DFT results

crystal, system, theory, remark, result
H-terminated Si0.5Ge0.5(100)-(2×1) surface with one H per dimer atom, "etch step (*Ge)2GeF2 + HF(g) + H2O(g) → (*Ge)GeF3 + *GeH + H2O(g) (HF breaking the Ge-Ge back bond, with H2O as the proton's relay; once the site has reacted with 1 HF), simulation cell with a 1.22 nm² cross-section parallel to the surface", ωB97M-V//r2SCAN+rVV10, r2SCAN+rVV10 missed its lab check on barriers; one random arrangement of the alloy, E_a from the adsorbed state 1.95 eV; energy of the transition state relative to the isolated reactants 0.97 eV; E_TS − E_products(ads) 1.46 eV
H-terminated Si(110) (one H per top-layer Si atom), "reaction Si-H* + BuSH → Si-SBu* + H2 (BuSH = butanethiol), cell footprint 1.25 nm²", optB88-vdW//r2SCAN+rVV10, r2SCAN+rVV10 missed its lab check on barriers, activation barrier relative to the adsorbed state 1.80 eV; apparent barrier (transition state vs. separated reactants) 1.28 eV
"Ru(0001), with a full layer of H in fcc hollows", "reaction BuSH → SBu* + H* (by S-H scission; BuSH = butanethiol), 1.01 nm² cell", r2SCAN+rVV10, this method missed its lab check on barriers, activation barrier relative to the adsorbed state 0.96 eV; apparent barrier (transition state vs. separated reactants) 0.31 eV
"Ge(110), with one H on each top Ge atom", "etch step (*Ge)(*GeH)2GeH + HF(g) + H2O(g) → (*Ge)(*GeH)2GeF + H2(g) + H2O(g) (HF replacing H, with H2O as the proton's relay), 1.36 nm² cell", HSE06-D3(BJ)//r2SCAN+rVV10, r2SCAN+rVV10 missed its lab check on barriers, E_a (from the adsorbed state) 1.69 eV; E(TS) − E(separated reactants) 1.04 eV; transition-state energy relative to the adsorbed products 1.63 eV
amorphous SiO2 with 4.1 OH per nm², "etch step (*O)3Si(OH) + HCOOH(g) → (*O)2Si(OCHO)(OH) + *OH (HCOOH breaking the Si-O back bond), at the Si that starts bonded to O at 1.59, O at 1.62, O at 1.64 and O at 1.65 Å, whose 1.62 Å bond breaks, 1.45 nm² cell", HSE06-D3(BJ)//r2SCAN+rVV10, "r2SCAN+rVV10 missed its lab check on barriers; one patch of a glass that a learned potential made; one site of one small amorphous model; the saddle may be that of another motion; the surface is metastable, as it has a lower form", E_a (from the adsorbed state) 1.50 eV; E(TS) − E(separated reactants) 0.59 eV; reverse activation energy 0.12 eV
a-HfO2 slab with 6.7 surface OH per nm², "reaction O-H* + Ru(C6H6)(chd) → O-Ru(chd)(C6H6·H)* (Ru(C6H6)(chd) = (benzene)(1,3-cyclohexadiene)ruthenium), cell footprint 1.19 nm²", HSE06-D3(BJ)//r2SCAN+rVV10, r2SCAN+rVV10 missed its lab check on barriers; a lower path may exist; one patch of a glass that a learned potential made, activation barrier relative to the adsorbed state 2.30 eV; apparent barrier (transition state vs. separated reactants) 0.78 eV
"Cu2O(100) surface bearing 5.6 bridging OH groups per nm², representing the native oxide of copper", "reaction RuCpEt(CO)2 → Ru(C5H5)Et(CO)* + CO (RuCpEt(CO)2 = dicarbonyl(cyclopentadienyl)(ethyl)ruthenium), cell footprint 1.43 nm²", r2SCAN+rVV10, this method missed its lab check on barriers; a lower path may exist, activation barrier relative to the adsorbed state 1.80 eV; apparent barrier (transition state vs. separated reactants) 0.96 eV
beta-Si3N4 (0001) with 6.0 OH and 6.0 NH groups per nm², "reaction O-H* + HfCpCl3 → O-Hf(C5H5)Cl2* + HCl (HfCpCl3 = trichloro(cyclopentadienyl)hafnium), cell footprint 1.50 nm²", optB88-vdW//r2SCAN+rVV10, r2SCAN+rVV10 missed its lab check on barriers; includes a surface proton's move; the slab has a lower form, activation barrier relative to the adsorbed state 1.06 eV
"H/Si(001)-(2×1), H-covered everywhere but the reaction site", "reaction Cl* + H* → HCl(g) (recombinative desorption) at the two atoms of one dimer (Si-Cl and Sn-H), cell cross-section 2.36 nm² parallel to the surface", r2SCAN+rVV10, this method missed its lab check on barriers, activation energy 2.02 eV; barrier for the back reaction of the adsorbed products 0.02 eV; overall energy barrier including desorption (largest rise from any state to a later one) 2.33 eV
otherwise H-covered 4H-SiC(0001) with bilayer steps, "reaction SiCl3CH3(g) → SiCl2CH3* + Cl* (dissociative adsorption; SiCl2CH3 goes to the C atom and Cl to the Si atom) at an atom of a step's edge and a top atom bonded to it (bare C and bare Si), 2.62 nm² cell", RPBE//r2SCAN+rVV10, r2SCAN+rVV10 missed its lab check on barriers, E_a from the adsorbed state 0.63 eV; apparent activation energy (TS relative to the separated reactants) 0.78 eV; reverse activation energy 1.26 eV; energetic span of the reaction path (largest rise from any state to a later one) 0.78 eV
amorphous RuO2 film on Ru(0001) bearing 3.8 OH/nm² (model of the native oxide on Ru), "reaction OH* + BuSH → SBu* + H2O (BuSH = butanethiol), cell footprint 1.57 nm²", rev-vdW-DF2//r2SCAN+rVV10, r2SCAN+rVV10 missed its lab check on barriers; its electronic state is in doubt; one patch of a glass that a learned potential made, activation barrier relative to the adsorbed state 0.86 eV; apparent barrier (transition state vs. separated reactants) -0.63 eV
amorphous Al2O3 with 7.2 OH per nm², "reaction O-H* + Mo(NtBu)2(NMe2)2 → O-Mo(NtBu)2(NMe2)* + HNMe2 (Mo(NtBu)2(NMe2)2 = bis(tert-butylimido)bis(dimethylamido)molybdenum) at a full inhibitor layer of aniline (bound by aniline + OH* → C6H6N* + H2O; 4.5 per nm²), less one molecule per cell,, 1.11 nm² cell", optB88-vdW//r2SCAN+rVV10, "not checked against measurements; crowded by its periodic images; from a constrained structure, not a true saddle; one patch of a glass that a learned potential made; the slab has a lower form", activation barrier relative to the adsorbed state 6.18 eV
(110) face of rutile TiO2 without adsorbates, "etch step *TiBr + HBr(g) → *TiBr-Br + H (on 1 O) (HBr splitting its H-Br bond; once the site has reacted with 1 HBr), simulation cell with a 1.15 nm² cross-section parallel to the surface", r2SCAN+rVV10, not checked against measurements; a barrierless path may exist; a higher saddle may lie on the way; a lower path may exist; sensitive to the slab's thickness; the saddle covers only a later part of the step, "E_a from the adsorbed state 0.18 eV; energy of the transition state relative to the isolated reactants -0.17 eV; effective barrier, defined as the largest rise from any state to a later state 0.18 eV"
"AlN(0001), with NH2 on three in four of the top Al atoms and NH3 on the rest, carrying the product of N-H* + Ru(EtCp)2 → N-Ru(EtCp)* + EtCpH", "reaction Ru(EtCp)* + H2 → RuH* + EtCpH, cell footprint 1.00 nm²", HSE06-D3(BJ)//r2SCAN+rVV10, not checked against measurements; a higher saddle may lie on the way; the polar slab has an unscreened field; the precursor's own reaction is doubtful; the reference surface relaxed to a lower form, activation barrier relative to the adsorbed state 1.57 eV; apparent barrier (transition state vs. separated reactants) 1.49 eV
clean TiN(100), "reaction AlMe3 → C3H8Al* + H* (by C-H scission, with the H going to the surface's N; AlMe3 = trimethylaluminium), cell footprint 1.16 nm²", optB88-vdW//r2SCAN+rVV10, r2SCAN+rVV10 missed its lab check on barriers, activation barrier relative to the adsorbed state 1.51 eV; apparent barrier (transition state vs. separated reactants) -0.39 eV
pristine W(110), "reaction AlEt3 → AlEt2* + Et* (AlEt3 = triethylaluminium), cell footprint 1.13 nm²", r2SCAN+rVV10, "this method missed its lab check on barriers; a lower path may exist; a lower, reacted state exists; the saddle may be that of another motion", activation barrier relative to the adsorbed state 0.02 eV
pristine Mo(110), "reaction [C6H5N]H* + Mo(NMe2)4 → [C6H5N]Mo(NMe2)3* + HNMe2 (Mo(NMe2)4 = tetrakis(dimethylamido)molybdenum) at a full inhibitor layer of aniline (bound by aniline → C6H6N* + ½ H2; 2.6 per nm²), less one molecule per cell,, cell footprint 1.54 nm²", optB88-vdW//r2SCAN+rVV10, not checked against measurements; an unconfirmed saddle; its electronic state is in doubt, activation barrier relative to the adsorbed state 0.35 eV
α-AlF3(01-12) with one added AlF3 unit, "ligand transfer F* + Si(CH3)4 → CH3* + SiF(CH3)3, which hands CH3 to the added Al atom (originally bonded to 5 F), 1.92 nm² cell", HSE06-D3(BJ)//r2SCAN+rVV10, r2SCAN+rVV10 missed its lab check on barriers; a higher saddle may lie on the way; the barrier may be largely the molecule's release from another site, E_a from the adsorbed state 1.55 eV; energy of the transition state relative to the isolated reactants 0.67 eV; E_TS − E_products(ads) 1.69 eV
amorphous SiO2 with one OH group to six Si (modelled as Si36O75H6), "reaction Si-OH + NH3 → Si-NH2 + H2O of one molecule with one Si-OH bond, at one 1.61 Å bond picked for a low transition state, with the attacked Si bonded to 4 O, and the leaving O to 1 H and 1 Si at an angle of 125° to the bond", r2SCAN on r2SCAN+rVV10 geometries, "barely checked against measurements; the glass is a bond-switching model; other bonds change too; probably about 0.2 eV too low, to judge by coupled cluster on molecules; includes the molecule's move from another atom, where it may react more easily", E_TS − E(lowest state of the molecule beside the bond) 1.24 eV
bare GaAs (001) face with the α variant of the centered 4×4 reconstruction, "reaction AsH3(g) → AsH2* + H* (dissociative adsorption; AsH2 goes to the Ga atom and H to the As atom) at the two atoms of one dimer (bare Ga and bare As), the block's central dimer, A_cell = 1.28 nm²", HSE06-D3(BJ)//r2SCAN+rVV10, r2SCAN+rVV10 missed its lab check on barriers, E_a from the adsorbed state 1.22 eV; apparent activation energy (TS relative to the separated reactants) 0.42 eV; reverse activation energy 1.23 eV
organosilicate glass (SiCOH) with one methyl group to each Si (modelled as Si22C22O33H66), "reaction Si-O + HCl → Si-Cl + H-O of one molecule with one Si-O bond, at the bond with the lowest transition state found", r2SCAN+rVV10, "barely checked against measurements; the glass is a bond-switching model; probably about 0.2 eV too low, to judge by coupled cluster on molecules", E_TS − E(lowest state of the molecule beside the bond) 1.30 eV
a-MoO3 surface (4.1 OH nm⁻²) representing the native oxide of molybdenum, "reaction MoO2Cl2 → MoO2Cl* + Cl*, cell footprint 1.46 nm²", optB88-vdW//r2SCAN+rVV10, "r2SCAN+rVV10 missed its lab check on barriers; a lower path may exist; from a constrained structure, not a true saddle; one patch of a glass that a learned potential made", activation barrier relative to the adsorbed state 0.46 eV; apparent barrier (transition state vs. separated reactants) -0.48 eV
otherwise clean GaN(11-20), "reaction H2O(g) + CH3* → OH* + CH4(g) (exchange with a surface group; the molecule's H atom bonds to the surface group's C atom, and the rest of the molecule stays on the surface) at a surface Ga atom, H on an adjacent N atom, 1.14 nm² surface cell", rev-vdW-DF2//r2SCAN+rVV10, not checked against measurements; the saddle covers only part of the step, activation energy E_a measured from the adsorbed state 1.29 eV; ΔE‡ relative to separated reactants -0.16 eV; overall energy barrier including desorption (largest rise from any state to a subsequent one) 1.29 eV